Calculated properties

cubic In₂O₃, complex formed by the F interstitial and In-site Mo, charge +1, spin 1/2, on the In site with 6 O at a mean 2.19 Å, about C1 symmetry, nucleus: In with 6 O at 2.11 to 2.27 Å, 3.39 Å from the atom with the most spin / r2SCAN on HSE06 geometries (remark: the isotropic part lacks core polarization) / A_iso(¹¹⁵In) 137 MHz / ¹¹⁵In anisotropic HF coupling A_aniso (A∥ = A_iso + 2A_aniso) 3.43 MHz